Computed values

MACE-MPA-0 (machine-learned potential) gives rhombohedral CuPdLa2O6 [R-3] (biaxially strained by +3% in the (0001) plane) a strain-induced change in total energy of 16.56 meV per atom and an avg. in-plane stress (+ = tension) of 6.958 GPa.

r²SCAN gives rhombohedral VIn3O7 [R3m] (biaxially strained by -1% in the (0001) plane) a strain-induced change in total energy of 0.864 meV per atom and an avg. in-plane stress (+ = tension) of -0.723 GPa.